Simulation summary

K3In4Bi4 (space group Immm)
functional: r2SCAN+rVV10
density: 6.22 g/cm³
energy above competing phases: 39 meV/atom
cohesive energy: 2.45 eV/atom
states at Fermi level: 0.25 per eV per atom

Ni3AlO6 (space group P-3m1)
functional: r2SCANh
density: 5.11 g/cm³
energy above competing phases: 82 meV/atom

Hf2Ge (space group P-62m)
functional: DFT-r2SCAN
density: 12.25 g/cm³
energy above competing phases: 45 meV/atom
cohesive energy: 6.21 eV/atom
states at Fermi level: 0.34 per eV per atom

Sc3SbTe2 (space group R-3m)
functional: DFT-PBEsol
density: 5.76 g/cm³
energy above competing phases: -1 meV/atom
states at Fermi level: 0.57 per eV per atom

Y2Rh2Si (space group C2/c)
functional: DFT-r2SCAN
density: 7.03 g/cm³
energy above competing phases: 45 meV/atom
cohesive energy: 5.75 eV/atom
states at Fermi level: 0.65 per eV per atom

PtSe (space group R-3m)
functional: r2SCAN+rVV10
density: 11.58 g/cm³
energy above competing phases: 65 meV/atom
cohesive energy: 4.73 eV/atom
states at Fermi level: 0.51 per eV per atom

ZrFeAl (space group Cmcm)
functional: DFT-r2SCAN
density: 5.94 g/cm³
energy above competing phases: 13 meV/atom
cohesive energy: 5.05 eV/atom
states at Fermi level: 0.58 per eV per atom

LiY2Zn16 (space group R3m)
functional: r2SCAN+rVV10
density: 7.04 g/cm³
energy above competing phases: 2 meV/atom
cohesive energy: 2.25 eV/atom
states at Fermi level: 0.29 per eV per atom

MgP4 (space group P21/c)
functional: DFT-r2SCAN
density: 2.49 g/cm³
energy above competing phases: -111 meV/atom
cohesive energy: 3.45 eV/atom
measured: density 2.56 g/cm³ (CdP4 type, powder, directly measured density)

Ag2SeCl6 (space group R-3)
functional: r2SCAN+D4
density: 3.97 g/cm³
energy above competing phases: 29 meV/atom

K2PdF5 (space group Cmcm)
functional: r2SCAN+rVV10
density: 3.35 g/cm³
energy above competing phases: 36 meV/atom
cohesive energy: 3.69 eV/atom

ordered AgIn0.5Ga0.5TeSe (space group C2)
functional: r2SCAN+rVV10
density: 5.85 g/cm³
energy above competing phases: 23 meV/atom
cohesive energy: 3.18 eV/atom